DFT results

compound	symmetry	case	functional	result	measured
Nb₂CAl	R3̄m	-	DFT-r2SCAN	mass per unit volume 6.308 g/cc; mean distance to the closest neighbouring atom 2.360 Å; cell parameter a 3.115 Å; c lattice constant 21.13 Å; ⟨d_NN⟩ (Al site, 6-fold coordination) 2.920 Å	Nb2CAl (P63/mmc): density = 6.5 g/cm³
HfZrPb₂Se₆	Cm	-	DFT-PBEsol	mass per unit volume 6.179 g/cc; mean distance to the closest neighbouring atom 2.589 Å; b-axis length 9.350 Å; c lattice constant 5.263 Å; lattice angle β of the conventional cell 98.64 deg; ⟨d_NN⟩ (Hf site, 4-fold coordination) 2.572 Å	-
Zr₂SSe₃	P3m1	-	PBE+D3(BJ)	mass per unit volume 5.277 g/cc; mean distance to the closest neighbouring atom 2.659 Å; cell parameter a 3.633 Å; c lattice constant 24.86 Å; ⟨d_NN⟩ (Zr site, 6-fold coordination) 2.672 Å	-
GaSb	-	+3% uniaxial strain along [110]	DFT-PBE	mass per unit volume 5.215 g/cc; mean distance to the closest neighbouring atom 2.693 Å; shortest Ga–X distance (X in the first shell) 2.693 Å; first-shell Ga bond distance (max.) 2.720 Å; strain averaged over the two transverse directions -0.678 %	unstrained GaSb (zincblende, F-43m): density = 5610 kg/m³ (298 K)